{"compound": "Ga dangling bond with three N back-bonds where Ge replaces the Ga, near the Si₃N₄/GaN interface on the polar faces", "system": "0.6 Å into the GaN from its (0001) gallium-face interface with Si₃N₄ (interface 1)", "method": "r²SCAN", "remark": "one site in one model; not checked against measurements", "passivation reaction energy (negative if exothermic) exchanging atoms with Ge and α-Ga (Fermi level at mid-gap of GaN) [eV]": 0.80}